At the rev-vdW-DF2 level, Al-terminated Ni2Al3(10-11) with an adlayer of Ni atoms (surface cell area 1.21 nm²) (remark: at best metastable in rev-vdW-DF2) shows a Φ at 24.0 adsorbates per nm² of 4.92 eV and an adsorbate Bader charge, averaged over the adlayer, at 24.0 adsorbates/nm² of -0.49 e.